Calculated properties

## monoclinic HfO2 [P21/c], C on O's site next to Sc on Hf's site, charge +1, spin 1, on the O site with 3 Hf at a mean 2.08 Å, about C1 symmetry, nucleus: O with 4 Hf at 2.11 to 2.26 Å, 2.56 Å from the atom with the most spin
HSE06 results
remark: the ground state is unsure; the sign means little, as η is near 1
nuclear quadrupole coupling constant of ¹⁷O: -1.03 MHz
electric field gradient asymmetry parameter: 0.92

## α-Al2O3 [R-3c], Ca on Al's site next to Ga on Al's site, charge 0, spin 1/2, about C1 symmetry, nucleus: O with 4 Al at 1.86 to 1.99 Å, 2.56 Å from the atom with the most spin
r2SCAN on HSE06 geometries results
nuclear quadrupole coupling constant of ¹⁷O: 1.69 MHz
∫(ρ↑ − ρ↓) dV over the atom's Voronoi cell: 0.052 electrons